Computed values

r2SCAN ΔSCF run on amorphous In-Zn-O with In:Zn = 2:1, O atom (of a hydroxyl; neighbours In at 2.19 Å (which has 7 O), In at 2.29 Å (4 O), In at 2.43 Å (5 O); H at 1.000 Å; 1.0 Å from the defect) at interstitial H (charge -1; as a hydroxyl; nearest metals In at 2.5 Å, Zn at 2.6 Å, In at 2.7 Å, In at 2.9 Å and In at 2.9 Å) (remark: a learned potential made the glass; it may ionize in a larger cell; metals trap two of the electrons, and in HSE06 such forms are almost never as stable as charge +1; includes a lasting rearrangement of the glass; without the cell's charged background, about 0.2 eV higher per unit of positive charge) finished: ΔEB(O 1s) with respect to the pristine-film O average = 0.55 eV
r2SCAN+rVV10 run on one Sn atom on free-standing pristine monolayer 1T-HfS2 (remark: not checked against measurements; assumes that the spin changes freely) finished: out-of-plane migration barrier through the layer from the landing site = 4.34 eV
HSE06 (relaxed in HSE06) run on interstitial H in amorphous InGaZnO4 of low density (5.24 g/cm³), 168-atom sample no. 8 (remark: a learned potential made the glass; the activation energy is too high, to judge by measurements) finished: long-range migration barrier from the lowest-energy site, charge state +1 = 1.62 eV
r2SCAN-D4//ωB97X-D3(BJ) run on the gas-phase dissociative ionization e⁻ + InH2Et → InH2 + C2H5⁺ + 2 e⁻ (remark: not checked against measurements) finished: Eth (thermochemical, 0 K) = 10.49 eV
harmonic transition-state theory on RPBE//rev-vdW-DF2 run on the reaction CH3C(O)NCH2* + O* → CH3C(O)NCH* + OH* on Rh(111) finished: log10(kf/s⁻¹) at 200 °C, per site at unit coverages = -0.9, log10(kf/s⁻¹) at 300 °C, per site at unit coverages = 1.6, log10(kf/s⁻¹) at 400 °C, per site at unit coverages = 3.4, log10 of the reverse rate coefficient in s⁻¹ per surface site at 300 °C, for unit coverages of the reacting species = 4.7
LAK on r2SCAN geometries run on amorphous Ga-Zn oxide (Ga:Zn = 5:1), Zn atom (bonded to 5 O at 2.03 to 2.16 Å), defect-free, quenched sample 1 (remark: such values missed their lab check; a learned potential made the glass) finished: ⁶⁷Zn NQCC (C_Q) = 9.7 MHz
PBE0-D3(BJ) run on gas-phase reaction MoI3 + SiH4 → MoHI2 + SiH3I (remark: not checked against measurements; the saddle lies below the separated products; oxidative addition wasn't searched) finished: enthalpy of activation, ΔH‡, at T = 298 K for a single step, with separated reactants as the zero of enthalpy = 29.2 kJ mol⁻¹, entropy change from separated reactants to the transition state of one step (298 K, 1 bar) = -144 J/(mol K)
DFT (r2SCAN) run on In-Ga-Zn oxide (amorphous, 2:1:1 metal atomic ratio), O atom (neighbours Zn at 2.07 Å (which has 4 O), In at 2.15 Å (5 O), In at 2.26 Å (5 O), In at 2.35 Å (6 O)), quenched sample no. 5, free of defects (remark: not checked against measurements; a learned potential made the glass) finished: initial-state oxygen 1s core-electron binding energy minus its mean value in the film without defects = 0.21 eV